Calculated properties

When LiFeCl4 (I-4) is calculated with HSE06 (remark: doubtful: it relaxed to a cell whose proportions differ from the given one's by over 8%), the computed E_g is 3.7 eV.

We ran HSE06 on tetragonal MgCdGe2As4 (I-4) (+2% [100] uniaxial strain, lateral dimensions fixed) and found that its lowest zone-center optical phonon frequency (negative if imaginary) is 61.67 cm⁻¹.